According to DFT (r2SCAN), ordered In0.6Al0.4N (space group #119) has a heat of formation of -0.63 eV/atom. According to PET-OMat-S (machine-learned potential), In3GaSeS3 (space group #6) has a Voigt–Reuss–Hill shear modulus of 9.96 GPa, a VRH-averaged elastic modulus E of 24.01 GPa, a ν_VRH of 0.205, a polycrystalline longitudinal elastic wave velocity vl of 2.446 km/s, a polycrystalline shear wave velocity of 1.490 km/s and an elastic Debye temperature θD of 162.8 K.